First-principles data

Q: What does r2SCAN+rVV10 give for WF6 adsorbed on a full inhibitor layer of acetylacetone (enol) (bound by Hacac + NH2* → C5H7O2* + NH3; 3.4 per nm²) on a-Si<sub>3</sub>N<sub>4</sub> surface bearing 4.3 NH<sub>2</sub> groups and 4.3 NH groups per nm² (cell footprint 1.16 nm²) (remark: one patch of a glass that a learned potential made; the slab has a lower form)?
A: The closest approach of the molecule's F to any inhibitor H atom is 2.49 angstrom, the elevation of the precursor's W above the highest non-hydrogen atom of the undisturbed layer is 1.6 angstrom and the net Bader charge of the adsorbed molecule is -0.10 e.

Task: estimate the r2SCAN+rVV10 result for the etch step *Ti + *NH2 + HF(g) → *Ti-F + NH3(g) (HF turning NH2 into NH3; once the site has reacted with 2 HF) on unpassivated TiN(100) surface (simulation cell with a 1.16 nm² cross-section parallel to the surface) (remark: not checked against measurements).
Answer: adsorption energy of the unreacted molecule (negative = exothermic) -0.72 eV, ΔE<sub>r</sub> from isolated reactants to desorbed products -0.64 eV and overall reaction energy at the most favorable site found, separated reactants to separated products -0.75 eV

Q: What does PBEsol give for an adsorbed Si atom on Ir/Si-terminated IrSi(010) (MnP type) (without surface reconstruction) (remark: the same calculation in r2SCAN missed its lab check on pure metals' adatoms; the perfect crystal would probably distort at 0 K; this ideal face wouldn't be stable in equilibrium; the crystal distorts easily, so it may depend on the cell)?
A: The energy barrier to migration parallel to [100] is 0.83 eV and the migration barrier perpendicular to [100] is 1.02 eV.

Q: What does scalar-relativistic r2SCAN give for an isolated pair of neutral C and In atoms (lowest electronic state found, positive if the In end is positive)?
A: The electric dipole moment at an internuclear distance of 0.45 Å is -2.81 D, the electric dipole moment at an internuclear distance of 0.5 Å is -2.27 D, the electric dipole moment at an internuclear distance of 0.6 Å is -1.62 D, the electric dipole moment at an internuclear distance of 0.7 Å is -1.34 D, the electric dipole moment at an internuclear distance of 0.8 Å is -0.92 D and the electric dipole moment at an internuclear distance of 0.9 Å is -0.36 D.

Task: estimate the LC-ωPBE-D3(BJ)/SMD//B3LYP-D4 with no outer waters result for aqueous complex formation ([Sn(H<sub>2</sub>O)<sub>5</sub>]^2+ + C<sub>2</sub>H<sub>2</sub>N<sub>3</sub>^- = [Sn(C<sub>2</sub>H<sub>3</sub>N<sub>3</sub>)(OH)(H<sub>2</sub>O)<sub>2</sub>]^+ + 2 H<sub>2</sub>O) (ligand, in any protonation state: 1,2,4-triazole) (remark: the same calculation in ωB97M-V/SMD missed its lab check; the method's mean absolute error on like measurements is 8.8 log units).
Answer: binding constant expressed as log10 K at 25 °C 18.2

Q: What does r2SCAN-D4//ωB97X-D3(BJ) give for the gas-phase dissociative ionization e⁻ + GaMe2(GeH3) → GaMe(GeH3)⁺ + CH3 + 2 e⁻ (remark: not checked against measurements)?
A: The 0 K thermochemical threshold energy is 9.06 eV.

Task: estimate the PBEsol + harmonic transition-state theory on rescaled r2SCAN geometries and vibrations result for chlorine hopping between interstitial positions in cubic ruthenium monosilicide in No. 221 (Cl<sub>2</sub> atmosphere at 1 bar, treated as a dilute solid solution with no compound precipitation) (remark: not checked against measurements; the small cell strains the interstitial, raising its energy; the small cell strains the saddle, raising its energy).
Answer: log₁₀[Φ/(atoms m⁻¹ s⁻¹)] at 100 °C -104.6, log₁₀[Φ/(atoms m⁻¹ s⁻¹)] at 400 °C -50.1 and log₁₀[Φ/(atoms m⁻¹ s⁻¹)] at 800 °C -24.8

Task: estimate the ωB97X-D3(BJ) result for gaseous Ir(acac)(CO)⁻ (doublet, anion of: (acetylacetonato)(carbonyl)iridium).
Answer: zero point energy (ZPE) 3.279 eV

Task: estimate the r2SCAN+rVV10//rev-vdW-DF2 result for C adatom on the Al-terminated (110) surface of Al<sub>3</sub>Ta (remark: the same calculation in rev-vdW-DF2 missed its lab check).
Answer: ΔE<sub>form</sub> (ref. CH<sub>4</sub>(g) and H<sub>2</sub>(g)) 2.85 eV

Task: estimate the transition-state theory on ωB97M-V//r2SCAN+rVV10 result for (3-aminopropyl)triethoxysilane adsorbed on methyl-terminated amorphous SiO<sub>2</sub> with residual OH (2.8 Si-CH<sub>3</sub> and 1.4 OH per nm²), a model of SiOCH (supercell area 1.45 nm², p<sub>gas</sub> = 10 Pa) (remark: not checked against measurements; one patch of a glass that a learned potential made; the slab may have a lower form).
Answer: log10 of the fractional coverage of physisorbed or chemisorbed intact molecules in equilibrium with the gas at 250 °C, not counting reactions -3.6

Q: What does LAK with a full core hole on r2SCAN geometries give for an O atom (neighbours In at 2.07 Å (which has 5 O), In at 2.11 Å (5 O), In at 2.12 Å (6 O)) in InGaZnO<sub>4</sub> in a low-density amorphous state at 5.24 g/cm³ (defect-free quenched configuration #1, spectral broadening 1 eV, measured ZnO peak used as the energy calibration standard) (remark: such values missed their lab check; a learned potential made the glass)?
A: The O K-edge XANES onset energy at σ = 0.25 Mb is 531.21 eV, the O K-edge XAS centroid (528–548 eV) is 538.29 eV, the energy position of peak 1 of 4 in the O K-edge X-ray absorption near-edge structure is 532.8 eV, the O K-edge NEXAFS peak energy (2nd peak out of 4) is 534.6 eV, the oxygen K-edge NEXAFS peak position (3rd peak out of 4) is 538.6 eV and the location of the 4th of 4 maxima in the O K-edge absorption cross-section is 543.6 eV.

Q: What does DD-PBE0 on HSE06 geometries give for interstitial ruthenium in monoclinic hafnium(IV) oxide in No. 14 (charge +2, spin 1, about Ci symmetry, nucleus: O with 1 Ru at 2.00 Å and 3 Hf at 2.18 to 2.21 Å, 2.0 Å from the atom with the most spin, mean of 2 alike) (remark: the ground state is unsure)?
A: The a<sub>iso</sub>(¹⁷O) is -3.05 MHz, the axial component of the ¹⁷O hyperfine tensor, (A∥ − A<sub>iso</sub>)/2 is -4.78 MHz, the ¹⁷O quadrupolar coupling constant C<sub>Q</sub> is -3.27 MHz and the Voronoi spin population of the atom is 0.061 electrons.